DFT results

compound; case; functional; remark; result
dissociation of adsorbed SiF3N(CH3)2 into adsorbed N(CH3)2 and SiF3 on the Si-terminated C54 TiSi2(111) surface; -; harmonic transition-state theory on optB88-vdW//rev-vdW-DF2; "the same calculation in rev-vdW-DF2 missed its lab check on barriers; the barrier may be too low, as DFT didn't follow the whole path; DFT didn't follow the whole path"; "decadic logarithm of the forward rate coefficient in s⁻¹ at 200 °C 5.1; decadic logarithm of the forward rate coefficient in s⁻¹ at 300 °C 6.2; decadic logarithm of the forward rate coefficient in s⁻¹ at 400 °C 7.0; log10 of the backward rate constant in site⁻¹ s⁻¹ at 300 °C and unit coverages 4.9; log10 of the fraction of gas-phase collisions with the surface that lead to reaction at 300 °C -5.7"
cyclo[C(CHCH)CCHCHCH]* + O* → cyclo[C(CCH)CCHCHCH]* + OH* on Rh(211); -; harmonic transition-state theory on optB88-vdW//rev-vdW-DF2; the same calculation in rev-vdW-DF2 missed its lab check on barriers; "common logarithm of the rate constant of the forward reaction in s⁻¹ per site, at 200 °C and unit coverages -0.2; common logarithm of the rate constant of the forward reaction in s⁻¹ per site, at 300 °C and unit coverages 2.2; common logarithm of the rate constant of the forward reaction in s⁻¹ per site, at 400 °C and unit coverages 3.9; log10 of the backward rate constant in site⁻¹ s⁻¹ at 300 °C and unit coverages -0.5"
elementary step C2H4* → CH2CH* + H* at the Al/Rh-terminated (110) surface of RhAl; -; harmonic transition-state theory on optB88-vdW//rev-vdW-DF2; the same calculation in rev-vdW-DF2 missed its lab check on barriers; "decadic logarithm of the forward rate coefficient in s⁻¹ at 200 °C 5.0; decadic logarithm of the forward rate coefficient in s⁻¹ at 300 °C 6.3; decadic logarithm of the forward rate coefficient in s⁻¹ at 400 °C 7.2; log10 of the backward rate constant in site⁻¹ s⁻¹ at 300 °C and unit coverages 8.8; log10 of the fraction of gas-phase collisions with the surface that lead to reaction at 300 °C -1.3"
dissociation of adsorbed CH2NH2 into adsorbed CH2 and NH2 on the Si-terminated Mo3Si(110) surface; -; harmonic transition-state theory on RPBE//rev-vdW-DF2; -; "decadic logarithm of the forward rate coefficient in s⁻¹ at 200 °C 1.8; decadic logarithm of the forward rate coefficient in s⁻¹ at 300 °C 3.9; decadic logarithm of the forward rate coefficient in s⁻¹ at 400 °C 5.3; log10 of the backward rate constant in site⁻¹ s⁻¹ at 300 °C and unit coverages 1.8"
CH3C(C)CC(CH)CH2(ads) → CH2C(C)CC(CH)CH2(ads) + H(ads) on the Ru(10-15) surface; -; harmonic transition-state theory on optB88-vdW//rev-vdW-DF2; the same calculation in rev-vdW-DF2 missed its lab check on barriers; "decadic logarithm of the forward rate coefficient in s⁻¹ at 200 °C 9.1; decadic logarithm of the forward rate coefficient in s⁻¹ at 300 °C 9.7; decadic logarithm of the forward rate coefficient in s⁻¹ at 400 °C 10.1; log10 of the backward rate constant in site⁻¹ s⁻¹ at 300 °C and unit coverages 6.0"
the reaction Hf(N(CH3)2)3(NH2)* → Hf(N(CH3)2)2(NH2)* + N(CH3)2* on Hf/N-terminated HfN(100); -; harmonic transition-state theory on r²SCAN+rVV10//rev-vdW-DF2; the same calculation in rev-vdW-DF2 missed its lab check on barriers; "decadic logarithm of the forward rate coefficient in s⁻¹ at 200 °C 0.1; decadic logarithm of the forward rate coefficient in s⁻¹ at 300 °C 2.4; decadic logarithm of the forward rate coefficient in s⁻¹ at 400 °C 4.1"
elementary step MoHO2F* + H* → MoO2F* + H2* on Mo(110); -; harmonic transition-state theory on RPBE//rev-vdW-DF2; only an estimate, as no saddle converged; "common logarithm of the rate constant of the forward reaction in s⁻¹ per site, at 200 °C and unit coverages -3.7; common logarithm of the rate constant of the forward reaction in s⁻¹ per site, at 300 °C and unit coverages -0.6; common logarithm of the rate constant of the forward reaction in s⁻¹ per site, at 400 °C and unit coverages 1.6; log10 of the backward rate constant in site⁻¹ s⁻¹ at 300 °C and unit coverages 5.1"
BHBr(ads) → BH(ads) + Br(ads) on the W(110) surface; -; harmonic transition-state theory on rev-vdW-DF2; this method missed its lab check on barriers; "decadic logarithm of the forward rate coefficient in s⁻¹ at 200 °C 10.6; decadic logarithm of the forward rate coefficient in s⁻¹ at 300 °C 10.9; decadic logarithm of the forward rate coefficient in s⁻¹ at 400 °C 11.2; log10 of the backward rate constant in site⁻¹ s⁻¹ at 300 °C and unit coverages 3.0"
CCHCH2CHC(ads) → CCHCHCHC(ads) + H(ads) on the Ir(111) surface; -; harmonic transition-state theory on r²SCAN+rVV10//rev-vdW-DF2; the same calculation in rev-vdW-DF2 missed its lab check on barriers; "decadic logarithm of the forward rate coefficient in s⁻¹ at 200 °C 2.6; decadic logarithm of the forward rate coefficient in s⁻¹ at 300 °C 4.5; decadic logarithm of the forward rate coefficient in s⁻¹ at 400 °C 5.8; log10 of the backward rate constant in site⁻¹ s⁻¹ at 300 °C and unit coverages 3.3"
elementary step CCN* + * → C2* + N* on tetragonal MoSi2(112) with Si termination; -; harmonic transition-state theory on RPBE//rev-vdW-DF2; a much lower path may exist; "decadic logarithm of the forward rate coefficient in s⁻¹ at 200 °C -9.0; decadic logarithm of the forward rate coefficient in s⁻¹ at 300 °C -5.2; decadic logarithm of the forward rate coefficient in s⁻¹ at 400 °C -2.6"
SiF3N(CH3)2_ads → SiF2N(CH3)2_ads + F_ads on silicon-terminated NbSi2(10-12); -; harmonic transition-state theory on rev-vdW-DF2; "this method missed its lab check on barriers; the saddle has no imaginary mode on a rigid slab; the surface itself rearranges; DFT didn't follow the whole path"; "decadic logarithm of the forward rate coefficient in s⁻¹ at 200 °C 5.4; decadic logarithm of the forward rate coefficient in s⁻¹ at 300 °C 6.5; decadic logarithm of the forward rate coefficient in s⁻¹ at 400 °C 7.2; log10 of the backward rate constant in site⁻¹ s⁻¹ at 300 °C and unit coverages 0.4; log10 of the fraction of gas-phase collisions with the surface that lead to reaction at 300 °C -6.3"
dissociation of adsorbed CH2OH into adsorbed CH2 and OH on the Si-terminated NiSi2(111) surface; -; harmonic transition-state theory on optB88-vdW//rev-vdW-DF2; the same calculation in rev-vdW-DF2 missed its lab check on barriers; "decadic logarithm of the forward rate coefficient in s⁻¹ at 200 °C 4.8; decadic logarithm of the forward rate coefficient in s⁻¹ at 300 °C 6.2; decadic logarithm of the forward rate coefficient in s⁻¹ at 400 °C 7.1; log10 of the backward rate constant in site⁻¹ s⁻¹ at 300 °C and unit coverages -2.6"
SiBr2Cl_ads → SiBr2_ads + Cl_ads on silicon-terminated Mo5Si3(110); -; harmonic transition-state theory on r²SCAN+rVV10//rev-vdW-DF2; "the same calculation in rev-vdW-DF2 missed its lab check on barriers; further bonds break past the saddle"; "decadic logarithm of the forward rate coefficient in s⁻¹ at 200 °C 8.3; decadic logarithm of the forward rate coefficient in s⁻¹ at 300 °C 9.1; decadic logarithm of the forward rate coefficient in s⁻¹ at 400 °C 9.6; log10 of the backward rate constant in site⁻¹ s⁻¹ at 300 °C and unit coverages 0.9"
elementary step COH* → CO* + H* at the Ni/Si-terminated (111) surface of NiSi; -; harmonic transition-state theory on rev-vdW-DF2; this method missed its lab check on barriers; "decadic logarithm of the forward rate coefficient in s⁻¹ at 200 °C 8.7; decadic logarithm of the forward rate coefficient in s⁻¹ at 300 °C 9.3; decadic logarithm of the forward rate coefficient in s⁻¹ at 400 °C 9.7; log10 of the backward rate constant in site⁻¹ s⁻¹ at 300 °C and unit coverages 0.4"
Mo(NH2)I2* → Mo(NH2)I* + I* on the Mo/N-terminated β-Mo2N(001) surface; -; harmonic transition-state theory on rev-vdW-DF2; "this method missed its lab check on barriers; the program warned about an electronic state"; "decadic logarithm of the forward rate coefficient in s⁻¹ at 200 °C 10.1; decadic logarithm of the forward rate coefficient in s⁻¹ at 300 °C 10.5; decadic logarithm of the forward rate coefficient in s⁻¹ at 400 °C 10.8; log10 of the backward rate constant in site⁻¹ s⁻¹ at 300 °C and unit coverages 5.9"
the reaction CH3CNCH3* + O* → CH3NCCH2* + OH* on Cu(111); -; harmonic transition-state theory on RPBE//rev-vdW-DF2; -; "common logarithm of the rate constant of the forward reaction in s⁻¹ per site, at 200 °C and unit coverages 4.1; common logarithm of the rate constant of the forward reaction in s⁻¹ per site, at 300 °C and unit coverages 5.4; common logarithm of the rate constant of the forward reaction in s⁻¹ per site, at 400 °C and unit coverages 6.3; log10 of the backward rate constant in site⁻¹ s⁻¹ at 300 °C and unit coverages 9.9"
reaction AlCpI2* → AlI2* + (Cp)* on Al/Ir-terminated IrAl(110); -; harmonic transition-state theory on rev-vdW-DF2; "this method missed its lab check on barriers; further bonds break past the saddle"; "decadic logarithm of the forward rate coefficient in s⁻¹ at 200 °C 5.8; decadic logarithm of the forward rate coefficient in s⁻¹ at 300 °C 7.2; decadic logarithm of the forward rate coefficient in s⁻¹ at 400 °C 8.1; log10 of the backward rate constant in site⁻¹ s⁻¹ at 300 °C and unit coverages 8.5; log10 of the fraction of gas-phase collisions with the surface that lead to reaction at 300 °C 0.0"
reaction AlH(N(CH3)2)2* → AlH(N(CH3)2)* + N(CH3)2* on Al-terminated RuAl(100); -; harmonic transition-state theory on r²SCAN+rVV10//rev-vdW-DF2; the same calculation in rev-vdW-DF2 missed its lab check on barriers; "decadic logarithm of the forward rate coefficient in s⁻¹ at 200 °C -2.4; decadic logarithm of the forward rate coefficient in s⁻¹ at 300 °C 0.4; decadic logarithm of the forward rate coefficient in s⁻¹ at 400 °C 2.4; log10 of the backward rate constant in site⁻¹ s⁻¹ at 300 °C and unit coverages 10.3; log10 of the fraction of gas-phase collisions with the surface that lead to reaction at 300 °C 0.0"
AlH(CH3)2(ads) → AlH(CH3)(ads) + CH3(ads) on Al3Sc(111) (Al/Sc termination, Al precoverage 16.4 nm⁻²); in-plane cell area 1.16 nm²; harmonic transition-state theory on r²SCAN+rVV10//rev-vdW-DF2; "the same calculation in rev-vdW-DF2 missed its lab check on clean surfaces' barriers; the surface itself rearranges; the layer rearranges into a lower form than its reference; an adsorbed state may be short-lived; counts from the reactant's rearranged layer"; "decadic logarithm of the forward rate coefficient in s⁻¹ at 200 °C 7.9; decadic logarithm of the forward rate coefficient in s⁻¹ at 300 °C 8.7; decadic logarithm of the forward rate coefficient in s⁻¹ at 400 °C 9.2"
the reaction SiClI3* → SiClI2* + I* on Si-terminated CoSi2(111); -; harmonic transition-state theory on RPBE//rev-vdW-DF2; the reactant is unbound in this method, so this means little; "decadic logarithm of the forward rate coefficient in s⁻¹ at 200 °C 7.9; decadic logarithm of the forward rate coefficient in s⁻¹ at 300 °C 8.9; decadic logarithm of the forward rate coefficient in s⁻¹ at 400 °C 9.5"
reaction Ti(NH2)CpCl2* → Ti(HCl)Cp(NH)Cl* on N/Ti-terminated TiN(100); -; harmonic transition-state theory on rev-vdW-DF2; "this method missed its lab check on barriers; no saddle, and the path may rise further"; "decadic logarithm of the forward rate coefficient in s⁻¹ at 200 °C -27.7; decadic logarithm of the forward rate coefficient in s⁻¹ at 300 °C -20.0; decadic logarithm of the forward rate coefficient in s⁻¹ at 400 °C -14.5"
Ta((CH3)3CNH2)(NH)* → Ta(NH)* + (CH3)3CNH2* on the N-terminated ε-TaN(10-11) surface; -; harmonic transition-state theory on r²SCAN+rVV10//rev-vdW-DF2; "the same calculation in rev-vdW-DF2 missed its lab check on barriers; the barrier may be far too high, as the path may not begin at the reactant's lowest pose"; "decadic logarithm of the forward rate coefficient in s⁻¹ at 200 °C -2.3; decadic logarithm of the forward rate coefficient in s⁻¹ at 300 °C 0.5; decadic logarithm of the forward rate coefficient in s⁻¹ at 400 °C 2.5; log10 of the backward rate constant in site⁻¹ s⁻¹ at 300 °C and unit coverages -0.8"
elementary step CH3CH(CH3)CH3* → CH3CH(CH2)CH3* + H* at the Al/Ni-terminated (110) surface of NiAl; -; harmonic transition-state theory on r²SCAN+rVV10//rev-vdW-DF2; the same calculation in rev-vdW-DF2 missed its lab check on barriers; "decadic logarithm of the forward rate coefficient in s⁻¹ at 200 °C -0.6; decadic logarithm of the forward rate coefficient in s⁻¹ at 300 °C 1.7; decadic logarithm of the forward rate coefficient in s⁻¹ at 400 °C 3.3; log10 of the backward rate constant in site⁻¹ s⁻¹ at 300 °C and unit coverages 6.4; log10 of the fraction of gas-phase collisions with the surface that lead to reaction at 300 °C -10.4"
elementary step Al(N(CH3)2)(C2H5)2* → N(CH3)2* + Al(C2H5)2* on Al3Ti(110) with Al termination; -; harmonic transition-state theory on r²SCAN+rVV10//rev-vdW-DF2; the same calculation in rev-vdW-DF2 missed its lab check on barriers; "decadic logarithm of the forward rate coefficient in s⁻¹ at 200 °C 1.5; decadic logarithm of the forward rate coefficient in s⁻¹ at 300 °C 3.6; decadic logarithm of the forward rate coefficient in s⁻¹ at 400 °C 5.1; log10 of the backward rate constant in site⁻¹ s⁻¹ at 300 °C and unit coverages 2.9; log10 of the fraction of gas-phase collisions with the surface that lead to reaction at 300 °C 0.0"